Calculated properties

* AlN(10-10), with one NH2 on each top Al and one H on each top N, band of the Al-N stretch of NH2 bonded to Al (mixed with the motion of the slab's own bonds; 2 modes per cell) at the reacting site before the step N-H* + HfCl4 → N-HfCl3* + HCl, 0.9 nm² cell: HSE06-D3(BJ) harmonic vibrational frequency (intensity-weighted average) 720 cm-1
* α-quartz silicon(IV) oxide, Al replacing Si neighboring an interstitial H atom, charge 0, C1 symmetry, local vibrational mode: the only one, mainly a stretch of O-H: PBEsol at r²SCAN's lattice harmonic frequency 3315 cm-1
* Si(100)-(2×1), with one H on each dimer atom, band of the skeletal bend at B bonded to two Cl and Si (mixed with the skeletal bend at Si bonded to B and three Si; motion of the slab's own bonds; one mode per cell) at the reacting site after the step Si-H* + BCl3 → Si-BCl2* + HCl, 1.2 nm² cell: r²SCAN+rVV10 (remark: the product may have lower forms; less sure, as it couples to atoms that were held) harmonic vibrational frequency 427 cm-1
* gaseous Rh(OH)⁻, doublet, anion of: hydroxorhodium: ωB97X-D3(BJ) (remark: a ground state's spin is unsure) harmonic normal-mode frequency no. 1 of 3 counted from the lowest 446 cm-1, harmonic normal-mode frequency no. 2 of 3 counted from the lowest 729 cm-1, harmonic normal-mode frequency no. 3 of 3 counted from the lowest 3841 cm-1
* alpha-Al2O3 (R-3c), interstitial H, charge +1, C1 symmetry, local vibrational mode: the highest of 3, mainly a stretch of O-H: RPBE at r²SCAN's lattice (remark: rough, as the stretch pulls hard on its neighbours) harmonic frequency 3013 cm-1
* fluorinated monoclinic HfO2(-111), with 18.3 F per nm², band of the antisymmetric Hf-F stretch of F bonded to three Hf (mixed with the Hf-F stretch of F bonded to two Hf; 3 modes per cell), 1.3 nm² cell: rev-vdW-DF2 (remark: such values missed their lab check in r2SCAN+rVV10) harmonic vibrational frequency (intensity-weighted average) 515 cm-1
* otherwise H-covered Ge(110), band of the bend of GeH bonded to three Ge (the lower in wavenumber of 2 such; one mode per cell) at the reacting site after the step GeH3* → GeH* + H2(g) (at two bonded surface atoms (Ge-GeH3 and Ge-H)), 1.4 nm² cell: PBEsol (remark: the product may have lower forms) harmonic vibrational frequency 525 cm-1
* β-Si3N4(0001) with NH2 and NH coverages of 6.0 and 6.0 nm⁻², gain peak (mostly the bend of NH bonded to two Si; the lower in wavenumber of 2 such) in the infrared difference spectrum (after less before, reacting groups only, field normal to the surface, 20 cm-1 line width) of the step N-H* + SiMe2(NMe2)2 → N-SiMe(NMe2)2* + CH4, cell area 1.5 nm²: r²SCAN+rVV10 (remark: such values missed their lab check in r2SCAN+rVV10; the product may have lower forms) harmonic vibrational frequency 1196 cm-1
* cubic diindium trioxide, N replacing O neighboring Si replacing In, charge +3, C1 symmetry, local vibrational mode: the 2nd highest of 6, shared by the defect's N and Si: PBEsol at r²SCAN's lattice (remark: its lab check passed, but had no case like this) harmonic frequency 763 cm-1
* Si0.5Ge0.5(100)-(2×1), with one H on each dimer atom, band of the Ge-H stretch of GeH bonded to Ge and two Si (one mode per cell) at the reacting site after the step Si-H* + HfCl4 → Si-HfCl3* + HCl, 1.2 nm² cell: r²SCAN+rVV10 (remark: one random arrangement of the alloy; the product may have lower forms) harmonic vibrational frequency 2086 cm-1, ν_anh (Morse estimate) 2007 cm-1, harmonic wavenumber ν̃ of the deuterated analogue (D instead of H) 1485 cm-1
* zircon-type hafnium(IV) silicate, vacant Hf site neighboring an interstitial H atom, charge -1, C1 symmetry, local vibrational mode: the highest of 3 found about its light atoms, mainly a stretch of O-H: RPBE at r²SCAN's lattice (remark: further local modes may be missing) harmonic frequency 3433 cm-1
* molybdenite (moly disulfide) (P6_3/mmc, #194), C replacing S neighboring a vacant S site, 2H polytype, at the measured lattice, charge -2, C3v symmetry, local vibrational mode: the 2nd highest of 2: HSE06 harmonic frequency 523 cm-1
* gaseous LaI2⁺, singlet, cation of: lanthanum diiodide: ωB97X-D3(BJ) harmonic normal-mode frequency no. 1 of 3 counted from the lowest 46 cm-1, harmonic normal-mode frequency no. 2 of 3 counted from the lowest 236 cm-1, harmonic normal-mode frequency no. 3 of 3 counted from the lowest 254 cm-1
* clean Si0.25Ge0.75(001)-2×1, band of the Si-H stretch of SiH3 bonded to Si (the lower in wavenumber of 2 such; one mode per cell) at the reacting site after the step Si2H6(g) → Si2H5* + H* (at the two atoms of one dimer (bare Si and bare Si)), 2.5 nm² cell: r²SCAN+rVV10 (remark: the product may have lower forms) harmonic vibrational frequency 1981 cm-1, ν_anh (Morse estimate) 1879 cm-1, harmonic wavenumber ν̃ of the deuterated analogue (D instead of H) 1423 cm-1
* 4H-SiC (P63mc), Cl on C's site next to interstitial O, 4H polytype, charge +3, C1 symmetry, local vibrational mode: the only one, an asymmetric C-O-Si stretch: RPBE at r²SCAN's lattice (remark: the structure may be metastable in r2SCAN) harmonic frequency 1160 cm-1
* tungstenite (tungsten(IV) sulfide) (P6_3/mmc, #194), interstitial H atom, 2H polytype, at the measured lattice, charge 0, Cs symmetry, local vibrational mode: the highest of 4, mainly a stretch of S-H: r2SCAN (remark: rough, as the stretch pulls hard on its neighbours) harmonic frequency 1824 cm-1, harmonic vibrational frequency of the deuterated defect (H → D) 1303 cm-1, harmonic frequency with ³⁴S substituted for ³²S at a site 1.43 Å from the defect's H 1823 cm-1
* gaseous InI3⁺, doublet, cation of: indium triiodide: ωB97X-D3(BJ) harmonic normal-mode frequency no. 1 of 6 counted from the lowest 38 cm-1, harmonic normal-mode frequency no. 2 of 6 counted from the lowest 57 cm-1, harmonic normal-mode frequency no. 3 of 6 counted from the lowest 92 cm-1, harmonic normal-mode frequency no. 4 of 6 counted from the lowest 163 cm-1, harmonic normal-mode frequency no. 5 of 6 counted from the lowest 172 cm-1, harmonic normal-mode frequency no. 6 of 6 counted from the lowest 304 cm-1
* HfZrO4 (Pc), interstitial H, polar orthorhombic phase, Hf and Zr in alternate (001) planes, charge +1, C1 symmetry, local vibrational mode: the 2nd highest of 3, a bend or wag of H across its bond to O: RPBE at r²SCAN's lattice harmonic frequency 940 cm-1
* Si2N2O (Cmc21), N on O's site next to interstitial H, charge 0, Cs symmetry, local vibrational mode: the 2nd highest of 2, a bend or wag of H across its bond to N: HSE06 at r²SCAN's lattice (remark: may lie within the host's longitudinal optical band) harmonic frequency 1256 cm-1